Computed values

| Formula | Symmetry | System | Theory | Remark | Volume [Å³ per atom] |
|---|---|---|---|---|---|
| tetragonal HgCu₂SbSe₄ | I4̄2m | - | PET-MAD-S 1.6 (machine-learned potential) | - | 25.4 |
| trigonal ordered Mg₀.₅Zn₀.₅O | P3m1 | superlattice with 2/2 periodicity | HSE06 | - | 11.9 |
| cubic Ru₂NiAl | Fm3̄m | - | GGA-PBEsol | - | 12.6 |
| tetragonal ordered ZnTe₀.₅Se₀.₅ | I4̄2d | - | GGA-PBEsol | - | 24.9 |
| ZrCu | Cmmm | - | BEEF-vdW | doubtful: it relaxed to a cell whose proportions differ from the given one's by over 8% | 17.7 |
| trigonal ZnCd₅SeSTe₄ | P3m1 | superlattice with 1/1 periodicity | Stillinger-Weber (force field) | - | 30.3 |
| monoclinic Co₈FeAg | P2/c | superlattice with 2/2 periodicity | EAM (force field) | - | 11.9 |
| tetragonal Pt₂Co | I4/mmm | - | EAM (force field) | - | 13.6 |